At the r²SCAN level, the (1 1 0) surface plane of Ti2MnFe (space group Fm-3m) (t_film = 6.2 Å) (remark: doubtful) shows a mean distance to the nearest neighbour of 2.543 Å, a distance between the film's outermost nuclei of 4.518 Å and a shortest distance between two atoms of 2.491 Å.
According to r²SCAN, the (010) surface of HfZrGe2 (space group Pmc21) (10.7 Å film) has a mean distance to the nearest neighbour of 2.660 Å, a distance between the film's outermost nuclei of 9.854 Å and a shortest distance between two atoms of 2.574 Å.
At the r²SCAN level, the (11-20) surface of SrMgZn2Si2 (space group P-3m1) (4.2 Å film) shows a mean distance to the nearest neighbour of 2.623 Å, a distance between the film's outermost nuclei of 2.839 Å and a shortest distance between two atoms of 2.458 Å.
At the PBEsol level, the (100) surface of HfGeTe (space group P4/nmm) (3.8 Å film) shows a mean distance to the nearest neighbour of 2.714 Å, a distance between the film's outermost nuclei of 3.535 Å and a shortest distance between two atoms of 2.485 Å.
According to r²SCAN, the (11-20) surface plane of CrIr2Pd (space group R-3m) (t_film = 6.7 Å) has a mean distance to the nearest neighbour of 2.499 Å, a distance between the film's outermost nuclei of 5.503 Å and a shortest distance between two atoms of 2.375 Å.
At the r²SCAN level, the (0 0 1) surface plane of Ir8Rh2Co (space group C2/m) (t_film = 5.8 Å) shows a mean distance to the nearest neighbour of 2.585 Å, a distance between the film's outermost nuclei of 4.927 Å and a shortest distance between two atoms of 2.509 Å.
At the r²SCAN level, the (0 1 0) surface plane of Cs4RhO4 (space group C2/m) (t_film = 6.6 Å) shows a mean distance to the nearest neighbour of 2.298 Å, a distance between the film's outermost nuclei of 5.415 Å and a shortest distance between two atoms of 1.916 Å.
At the PBEsol level, the (11-20) surface plane of CuSnSb (space group P3m1) (t_film = 10.1 Å) shows a mean distance to the nearest neighbour of 2.598 Å, a distance between the film's outermost nuclei of 9.274 Å and a shortest distance between two atoms of 2.513 Å.
At the HSE06 level, the (1 1 0) surface plane of lithium oxide (space group P42/mnm) (t_film = 12.1 Å) shows a mean distance to the nearest neighbour of 1.854 Å, a distance between the film's outermost nuclei of 11.25 Å and a shortest distance between two atoms of 1.777 Å.
According to r²SCAN, the (010) surface of CuPdBiSe3 (space group P212121) (7.9 Å film) has a mean distance to the nearest neighbour of 2.435 Å, a distance between the film's outermost nuclei of 6.564 Å and a shortest distance between two atoms of 2.324 Å.
According to PBEsol, the (0 0 1) surface plane of YCu3P2 (space group C2/m) (t_film = 6.3 Å) has a mean distance to the nearest neighbour of 2.415 Å, a distance between the film's outermost nuclei of 4.822 Å and a shortest distance between two atoms of 2.327 Å.
At the PBEsol level, a (110) surface slab of Zr2NbAg (~7 Å thick, outermost Ag replaced by Au) shows a mean distance to the nearest neighbour of 2.853 Å, a height between the outermost atoms of 4.790 Å and a distance from a replaced site to the nearest atom of the rest of the film of 2.849 Å.
According to r²SCAN, the (0 1 0) surface plane of Cr5Fe3 (space group Cmmm) (t_film = 9.9 Å) (remark: doubtful) has a mean distance to the nearest neighbour of 2.430 Å, a distance between the film's outermost nuclei of 8.472 Å and a shortest distance between two atoms of 2.350 Å.
At the r²SCAN level, the (001) surface of V3Cr2 (space group I4/mmm) (14.5 Å film) shows a mean distance to the nearest neighbour of 2.460 Å, a distance between the film's outermost nuclei of 12.78 Å and a shortest distance between two atoms of 2.407 Å.
At the r²SCAN level, the (001) surface of Ti3B3N (space group Cmcm) (6.0 Å film) shows a mean distance to the nearest neighbour of 1.925 Å, a distance between the film's outermost nuclei of 4.656 Å and a shortest distance between two atoms of 1.704 Å.
At the r²SCAN level, the (1 0 1) surface plane of ScMo2Al4 (space group I4/mmm) (t_film = 4.1 Å) shows a mean distance to the nearest neighbour of 2.586 Å, a distance between the film's outermost nuclei of 2.516 Å and a shortest distance between two atoms of 2.241 Å.
According to r²SCAN, the (11-20) surface plane of PtNiF2 (space group R-3m) (t_film = 7.0 Å) has a mean distance to the nearest neighbour of 2.062 Å, a distance between the film's outermost nuclei of 6.229 Å and a shortest distance between two atoms of 1.849 Å.
According to PBEsol, the (1 0 0) surface plane of FeRh2Ge (space group I4/mmm) (t_film = 7.9 Å) has a mean distance to the nearest neighbour of 2.553 Å, a distance between the film's outermost nuclei of 6.056 Å and a shortest distance between two atoms of 2.509 Å.
At the HSE06 level, the (0 1 0) surface plane of RbSbS2 (space group P-1) (t_film = 9.2 Å) shows a mean distance to the nearest neighbour of 2.619 Å, a distance between the film's outermost nuclei of 8.551 Å and a shortest distance between two atoms of 2.306 Å.
According to r²SCAN, the (11-20) surface plane of TiMoAlC (space group P63mc) (t_film = 4.5 Å) has a mean distance to the nearest neighbour of 2.205 Å, a distance between the film's outermost nuclei of 3.023 Å and a shortest distance between two atoms of 1.982 Å.
At the r²SCAN level, the (10-10) surface plane of Ti5Si (space group R32) (t_film = 5.7 Å) shows a mean distance to the nearest neighbour of 2.653 Å, a distance between the film's outermost nuclei of 4.492 Å and a shortest distance between two atoms of 2.595 Å.
At the r²SCAN level, the (1 0 0) surface plane of InAlPAs (space group Pmn21) (t_film = 6.1 Å) shows a mean distance to the nearest neighbour of 2.408 Å, a distance between the film's outermost nuclei of 4.567 Å and a shortest distance between two atoms of 2.308 Å.
At the r²SCAN level, the (1 0 0) surface plane of Cu5GaAl2 (space group I4/mmm) (t_film = 4.2 Å) shows a mean distance to the nearest neighbour of 2.506 Å, a distance between the film's outermost nuclei of 2.239 Å and a shortest distance between two atoms of 2.495 Å.
At the r²SCAN level, the (0 0 1) surface plane of Ti2Se (space group C2/m) (t_film = 9.1 Å) shows a mean distance to the nearest neighbour of 2.611 Å, a distance between the film's outermost nuclei of 6.616 Å and a shortest distance between two atoms of 2.550 Å.
According to r²SCAN, the (10-10) surface plane of D019 Ni3Sn (t_film = 9.1 Å) has a mean distance to the nearest neighbour of 2.481 Å, a distance between the film's outermost nuclei of 7.641 Å and a shortest distance between two atoms of 2.382 Å.
At the r²SCAN level, the (0 1 0) surface plane of Cs2ZnSi (space group Cmcm) (t_film = 19.4 Å) shows a mean distance to the nearest neighbour of 3.004 Å, a distance between the film's outermost nuclei of 20.22 Å and a shortest distance between two atoms of 2.314 Å.
At the r²SCAN level, the (11-20) surface plane of C40 vanadium disilicide (t_film = 7.5 Å) shows a mean distance to the nearest neighbour of 2.447 Å, a distance between the film's outermost nuclei of 6.753 Å and a shortest distance between two atoms of 2.396 Å.
At the r²SCAN level, the (0 1 0) surface plane of Nb2Te3 (space group P21/m) (t_film = 5.4 Å) shows a mean distance to the nearest neighbour of 2.698 Å, a distance between the film's outermost nuclei of 4.734 Å and a shortest distance between two atoms of 2.560 Å.
At the r²SCAN level, the (11-20) surface plane of LaYZn2In2 (space group P-3m1) (t_film = 4.6 Å) shows a mean distance to the nearest neighbour of 2.861 Å, a distance between the film's outermost nuclei of 2.716 Å and a shortest distance between two atoms of 2.750 Å.
At the r²SCAN level, the (1 0 0) surface plane of TiPtSi2 (space group Pmn21) (t_film = 10.0 Å) shows a mean distance to the nearest neighbour of 2.496 Å, a distance between the film's outermost nuclei of 8.151 Å and a shortest distance between two atoms of 2.436 Å.
According to HSE06, the (0 1 0) surface plane of Cs2Cu2SSe (space group Amm2) (t_film = 8.0 Å) has a mean distance to the nearest neighbour of 2.569 Å, a distance between the film's outermost nuclei of 5.671 Å and a shortest distance between two atoms of 2.159 Å.
According to PBEsol, a (001) surface slab of Sc3GeS2 (slab thickness ca. 11 Å, Miller indices {110} in the underlying cubic lattice, Al substitution at the outermost Sc positions) has a mean distance to the nearest neighbour of 2.532 Å, a height between the outermost atoms of 9.427 Å and a distance from a replaced site to the nearest atom of the rest of the film of 2.431 Å.